r2SCAN meta-GGA gives the (11-20) surface of NiAs-type ScTe in P63/mmc (6.1 Å film) a mean NN distance of 2.845 Å, a film thickness (nucleus to nucleus) of 4.385 Å and a minimum distance between any two atoms of 2.802 Å.
r2SCAN meta-GGA gives the (11-20) surface of rhombohedral Al<sub>4</sub>PtRu in R-3m, no. 166 (film thickness 8.3 Å) a surface energy per unit area of 1.44 J/m^2.
GGA-PBEsol gives an Au<sub>Cu</sub> center (site 1 of 2) in tetragonal BiCu<sub>2</sub>La<sub>3</sub>O<sub>8</sub> in P4mm, no. 99 (1 of 4 replaced) a mean density of states in a window of roughly ±0.4 eV centred on E<sub>F</sub> of 0.133 states/eV per atom, a net magnetic moment of the simulation cell (spin only) of 0.000 μB and a maximum local spin moment of 0.000 μB.
r2SCAN meta-GGA gives Mg4SnGeO8 in Cm a volume per atom of 10.0 Å³ per atom.
GGA-PBEsol predicts that a neutral Ni-on-Ag antisite (site 1 of 2) in Ag3Ni3TeO8 in C2/m (30-atom cell, from the pure elements) (remark: doubtful) has an E<sub>form</sub> of 0.30 eV.
r²SCAN+rVV10 predicts that hexagonal RuSrGe<sub>3</sub> in P6<sub>3</sub>/mmc, no. 194 has a calculated band gap E<sub>g</sub> of 0.00 eV.
GGA-PBEsol gives the (11-20) surface of hexagonal PbMgSSe in P-6m2, no. 187 (film thickness 6.0 Å) a VBM depth below vacuum of 4.91 eV.
PBEsol+D4+SOC gives the (100) surface of CsSrCl3 in P4/mbm (7.8 Å film) an EA of 1.83 eV.
PET-OMat-S (machine-learned potential) gives the (10-10) surface of hexagonal Sn<sub>2</sub>RhLa<sub>6</sub> in P-62m, no. 189 (film thickness 7.3 Å) a surface energy per unit area of 0.74 J/m^2.
GGA-PBEsol gives the (100) surface of tetragonal CuNiCo in P4/nmm, no. 129 (film thickness 4.9 Å) a surface energy per unit area of 2.53 J/m^2.
GGA-PBEsol predicts that rhombohedral ordered Mg<sub>0.5</sub>Zn<sub>0.5</sub>In<sub>2</sub>O<sub>4</sub> in R3m, no. 160 has a ΔE<sub>f</sub> of -1.78 eV per atom.
optB88-vdW gives a neutral Fe<sub>V</sub> center in rhombohedral FeV<sub>3</sub>Ti<sub>2</sub> in R-3m, no. 166 (24-atom supercell) a mean density of states in a window of roughly ±0.4 eV centred on E<sub>F</sub> of 0.943 states/eV per atom.